Compound, Symmetry, Method, Remark, Result, experiment
TaSb, P213, GGA-PBEsol, -, Hill-averaged Poisson ratio 0.302; longitudinal sound velocity vl (polycrystalline) 4.459 km s⁻¹; isotropic aggregate VS 2.373 km s⁻¹; Debye temperature from elastic constants 293.4 K, -
PtBiAs, P213, SevenNet-l3i5 (machine-learned potential), -, Hill-averaged Poisson ratio 0.393; longitudinal sound velocity vl (polycrystalline) 3.245 km s⁻¹; isotropic aggregate VS 1.365 km s⁻¹; Debye temperature from elastic constants 163.1 K, -
Cr2Pd4AgAu, I4/mmm, r²SCAN, -, Hill-averaged Poisson ratio 0.324; longitudinal sound velocity vl (polycrystalline) 4.505 km s⁻¹; isotropic aggregate VS 2.299 km s⁻¹; Debye temperature from elastic constants 308.1 K, -
YNpSb2, P4/mmm, GGA-PBEsol, -, Hill-averaged Poisson ratio 0.293, -
Co11Pb5, Pm-3m, SevenNet-0 (machine-learned potential), -, Hill-averaged Poisson ratio 0.462; longitudinal sound velocity vl (polycrystalline) 3.548 km s⁻¹; isotropic aggregate VS 0.944 km s⁻¹; Debye temperature from elastic constants 130.7 K, -
Sr3Au2Sn3Pb, Cm, r²SCAN, -, Hill-averaged Poisson ratio 0.314; longitudinal sound velocity vl (polycrystalline) 3.046 km s⁻¹; isotropic aggregate VS 1.587 km s⁻¹; Debye temperature from elastic constants 170.7 K, -
Rb2ReBr6, Fm-3m, GGA-PBEsol, not the ground state, Hill-averaged Poisson ratio 0.274; longitudinal sound velocity vl (polycrystalline) 2.149 km s⁻¹; isotropic aggregate VS 1.199 km s⁻¹; Debye temperature from elastic constants 125.7 K, -
PuPd2, Fd-3m, SevenNet-0 (machine-learned potential), -, Hill-averaged Poisson ratio 0.440, -
CaHfIrGa, F-43m, r²SCAN, -, Hill-averaged Poisson ratio 0.313; longitudinal sound velocity vl (polycrystalline) 4.309 km s⁻¹; isotropic aggregate VS 2.248 km s⁻¹; Debye temperature from elastic constants 287.7 K, -
CoOsF6, R-3, GGA-PBEsol, doubtful: two programs disagree under PBEsol, Hill-averaged Poisson ratio 0.052, -
LiMnCl3, R-3, DFT-LDA, -, Hill-averaged Poisson ratio 0.313; longitudinal sound velocity vl (polycrystalline) 4.664 km s⁻¹; isotropic aggregate VS 2.434 km s⁻¹; Debye temperature from elastic constants 305.8 K, -
Ir3Fe2Ni2, Cmcm, GGA-PBEsol, -, Hill-averaged Poisson ratio 0.268; longitudinal sound velocity vl (polycrystalline) 5.435 km s⁻¹; isotropic aggregate VS 3.061 km s⁻¹; Debye temperature from elastic constants 439.9 K, -
Mo3As, Pm-3n, r²SCAN, -, Hill-averaged Poisson ratio 0.329; longitudinal sound velocity vl (polycrystalline) 6.157 km s⁻¹; isotropic aggregate VS 3.108 km s⁻¹; Debye temperature from elastic constants 419.9 K, -
Pt4NiAl2Co3, Amm2, GGA-PBEsol, -, Hill-averaged Poisson ratio 0.305; longitudinal sound velocity vl (polycrystalline) 5.074 km s⁻¹; isotropic aggregate VS 2.689 km s⁻¹; Debye temperature from elastic constants 381.7 K, -
Sr3InO, Pm-3m, r²SCAN, -, Hill-averaged Poisson ratio 0.296; longitudinal sound velocity vl (polycrystalline) 3.885 km s⁻¹; isotropic aggregate VS 2.092 km s⁻¹; Debye temperature from elastic constants 228.4 K, -
AuBiAs, P213, GGA-PBEsol, -, Hill-averaged Poisson ratio 0.378; longitudinal sound velocity vl (polycrystalline) 3.265 km s⁻¹; isotropic aggregate VS 1.445 km s⁻¹; Debye temperature from elastic constants 169.6 K, -
Sr3Pt4Zn4, I-43m, GGA-PBEsol, -, Hill-averaged Poisson ratio 0.370, -
Ta2VRh3Ni6, C2/m, r²SCAN, -, Hill-averaged Poisson ratio 0.290; longitudinal sound velocity vl (polycrystalline) 5.886 km s⁻¹; isotropic aggregate VS 3.198 km s⁻¹; Debye temperature from elastic constants 457.2 K, -
ScCu5, F-43m, GGA-PBEsol, -, Hill-averaged Poisson ratio 0.340, -
β-cristobalite silica, I-42d, r²SCAN, doubtful: two programs disagree under PBEsol, Hill-averaged Poisson ratio 0.033, SiO2 (amorphous): Poisson's ratio 0.17